Computed values

At the HSE06 on r²SCAN geometries level, an O atom (bonded to 1 In, 1 Ga and 1 Zn; 2.97 Å from the defect) at an O vacancy holding two H (charge 0; as two H on metals; the missing O was bonded to 2 In and 2 Zn; nearest metals Zn at 2.1 Å, In at 2.2 Å, Zn at 2.6 Å, In at 3.2 Å and Ga at 3.4 Å) in amorphous InGaZnO4 of low density (5.24 g/cm³) (remark: such values missed their lab check; a learned potential made the glass; includes a lasting rearrangement of the glass) shows a ¹⁷O quadrupole coupling constant (C_Q) of 5.97 MHz.